DFT results

Formula; Case; Method; Remark; Result
HCHO* → HCO* + H* on Mo(110) precovered with 12.5 CO/nm²; slab cell with a surface area of 1.12 nm²; harmonic transition-state theory on RPBE//rev-vdW-DF2; "the barrier may be too high, as the path starts above the reactants' lowest state; any barrier to entering the layer is left out"; log10 of the reactive uptake coefficient at 300 °C, excluding site blocking by the layer -15.3
NH3* dissociation to NH2* and H* on the Ir(111) surface at a Cp precoverage of 1.2 nm⁻²; slab cell with a surface area of 1.61 nm²; harmonic transition-state theory on RPBE//rev-vdW-DF2; any barrier to entering the layer is left out; log10 of the reactive uptake coefficient at 300 °C, excluding site blocking by the layer -9.1
reaction Co(EtCp)2* → Co(EtCp)* + (EtCp)* on Si-terminated CoSi2(111) precovered with 4.7 I per nm²; slab cell with a surface area of 1.49 nm²; harmonic transition-state theory on r2SCAN+rVV10//rev-vdW-DF2; "the same calculation in rev-vdW-DF2 missed its lab check on clean surfaces' barriers; DFT didn't follow the whole path; may be too fast, as any rise to the separated fragments isn't counted"; log10 of the reactive uptake coefficient at 300 °C, excluding site blocking by the layer -11.9
H loss from SiH3Cl* to give SiH2Cl* and H* on the Si-terminated (112) facet of tetragonal-phase MoSi2 already carrying 6.5 Br adatoms per nm²; slab cell with a surface area of 1.24 nm²; harmonic transition-state theory on RPBE//rev-vdW-DF2; "the layer has a lower arrangement that the search missed; the barrier may be too high, as the path starts above the reactants' lowest state; the surface itself rearranges; the layer rearranges into a higher form than its reference, and a lower one may exist"; log10 of the reactive uptake coefficient at 300 °C, excluding site blocking by the layer -21.5
the reaction AlCl3* → AlCl2* + Cl* on Al-terminated Al3Ti(110) precovered with 8.6 Br per nm²; 1.4 nm² cell; harmonic transition-state theory on optB88-vdW//rev-vdW-DF2; "the same calculation in rev-vdW-DF2 missed its lab check on clean surfaces' barriers; the layer has a lower arrangement that the search missed; the surface itself rearranges; the layer rearranges into a higher form than its reference, and a lower one may exist; may include a further rebuilding of the surface; only an estimate, as no saddle converged; may be too fast, as any rise to the separated fragments isn't counted"; log10 of the reactive uptake coefficient at 300 °C, excluding site blocking by the layer -6.8
reaction Ru(PhEt)(chd)* → Ru(cyclo[CH2CHCHCHCHCH])(PhEt)* + H* on Ru(0001) precovered with 7.5 CO per nm²; 1.59 nm² cell, PhEt: ethylbenzene, chd: 1,3-cyclohexadiene; harmonic transition-state theory on optB88-vdW//rev-vdW-DF2; "the same calculation in rev-vdW-DF2 missed its lab check on clean surfaces' barriers; any barrier to entering the layer is left out; may be too fast, as any rise to the separated fragments isn't counted"; log10 of the reactive uptake coefficient at 300 °C, excluding site blocking by the layer 0.0
SiCl4* dissociation to SiCl3* + Cl* on the Si-terminated (011) surface of MnP-type RhSi, axes ordered b < a < c, with a precoverage of 12.6 Si per nm²; slab cell with a surface area of 1.58 nm²; harmonic transition-state theory on RPBE//rev-vdW-DF2; "the search may have missed a lower arrangement of the layer; the saddle is mainly another motion than the bond's breaking; may be too fast, as any rise to the separated fragments isn't counted"; log10 of the reactive uptake coefficient per gas-surface collision at T = 300 °C -13.5
reaction AlH2(EtCp)* → AlH(EtCp)* + H* on Al-terminated NiAl(100); -; harmonic transition-state theory on rev-vdW-DF2; this method missed its lab check on barriers; log10 of the reactive uptake coefficient per gas-surface collision at T = 300 °C 0.0